DFT results

* Ba3Os2Tc2O12 (space group R-3m): r²SCAN ρ 7.85 g/cm3, ΔE vs. competing phases 67 meV atom⁻¹, E_coh 5.64 eV per atom
* LaMoRu₄Ge₃ (space group #107): r²SCAN ρ 9.49 g/cm3, ΔE vs. competing phases 21 meV atom⁻¹, E_coh 5.62 eV per atom, density of states at the Fermi level 0.35 per eV per atom